Within DFT (PBEsol), a (100)-oriented surface of La2PdZn in P21/m, no. 11 (11.1 Å slab) is found to have a surface energy γ of 0.72 J/m2.